First-principles data

anti-CdI2-type dititanium monoxide [P-3m1], -1% axial strain in the [1-100] direction by DFT (r2SCAN) => volume 12 Å³ per atom